Calculated properties

crystal & case & theory & remark & C_Q(¹¹⁵In) [MHz] & quadrupolar asymmetry \\
\hline
low-density amorphous InGaZnO$_4$ (4.75 g/cm³) & In atom (bonded to 6 O; 2.80 Å from the defect) at interstitial H (charge -1; as a hydroxyl; nearest metals In at 2.5 Å, Zn at 2.5 Å, In at 2.8 Å, Ga at 2.9 Å and In at 3.0 Å) & r²SCAN & such values missed their lab check, which had only other elements; a learned potential made the glass; metals trap two of the electrons, and in HSE06 such forms are almost never as stable as charge +1 & -112 & 0.82 \\